Ge3Sb2SeTe5 (P1), Al substituting for Ge (site 2 of 3), 1 in 9 / BEEF-vdW / electronic density of states near the Fermi level (within about 0.4 eV): 0.288 states/eV per atom